Computed values

## α-cristobalite SiO2(101) with 4.9 single silanols per nm², etch step (*O)3Si(CH3) + H2O(g) → (*O)2Si(CH3)(OH) + *OH (H2O breaking the Si-O back bond), 1.63 nm² cell
HSE06-D3(BJ)//r²SCAN+rVV10 with a ωB97M-V cluster correction results
remark: r2SCAN+rVV10 missed its lab check on barriers
activation energy from the adsorbed state: 2.12 eV
E$_{TS}$ (relative to separated reactants): 1.56 eV
E$_a$,rev: 1.56 eV

## polar orthorhombic (Pca21) ZrO$_2$ with Al on 18.8% of the cation sites and compensating vacancies on 4.69% of the O sites, 0 GPa, Zr$_{26}$Al$_6$O$_{61}$ quasirandom supercell, single configuration
r²SCAN results
remark: not checked against measurements; the polar phase is strongly distorted
unit-cell parameter a: 5.231 Å
unit-cell dimension along the b axis: 5.018 Å
c: 5.064 Å

## amorphous InGaZnO4 of low density (5.24 g/cm³), O atom (bonded to 1 In, 1 Ga and 1 Zn; to 1 In, 1 Ga and 2 Zn without the defect; 2.56 Å from the defect) at an O vacancy holding two H (charge +2; as one H on metal and a hydroxyl; the missing O was bonded to 2 Ga and 2 Zn; nearest metals Ga at 1.8 Å, Ga at 1.9 Å, Zn at 2.6 Å, Zn at 3.4 Å and Zn at 3.6 Å)
HSE06 on r²SCAN geometries results
remark: such values missed their lab check; a learned potential made the glass; includes a lasting rearrangement of the glass
¹⁷O NMR quadrupolar coupling parameter C_Q: 3.63 MHz

## clean W(110) surface, reaction [C5H4N]* + Mo(CO)6 → [C5H4N]Mo(CO)5* + CO at a full inhibitor layer of pyridine (bound by pyridine → C5H4N* + ½ H2; 4.7 per nm²), 1.48 nm² surface unit cell
optB88-vdW//r²SCAN+rVV10 results
remark: not checked against measurements; a higher saddle may lie on the way
apparent activation energy relative to the separated reactants: 2.69 eV
activation barrier from the adsorbed state: 3.23 eV